Calculated properties

Compound & Functional & Remark & Substitutional Ru energy relative to the most stable Ru site there [eV] \\
\hline
ruthenium diffusion in the Rh lattice & GGA-PBEsol & the same calculation in r2SCAN missed its lab check & 0.00 \\